HLE17 gives AISe [P42/m, #84] (ε_[100] = +1%, uniaxial) a conduction-band effective mass of 0.56 m0.

DFT (PBEsol) gives RuIn3 [P42/mnm, #136] (ε_[100] = +1%, uniaxial) a total energy per atom referenced to zero strain of 0.834 meV/atom and a uniaxial normal stress (compression negative) of 1.213 GPa.